DFT results

Compound, Symmetry, Theory, Result
Ni2Sc7Te2, Imm2, DFT-r2SCAN, magnetic moment per atom 0.1 Bohr magnetons per atom
Tl2H2Te, R-3m, r2SCAN+rVV10, mean Bader charge on thallium atoms 0.42 e; mean Bader charge on hydrogen atoms -0.02 e; mean Bader charge on tellurium atoms -0.79 e